GLLB-SC run on GeSi2O6 [C222, no. 21] finished: calculated direct band gap = 8.260 eV
PBE0@PBE run on PtZrS4 [P2/m, no. 10], under biaxial strain of -4.5% in the (100) plane finished: calculated direct band gap = 2.045 eV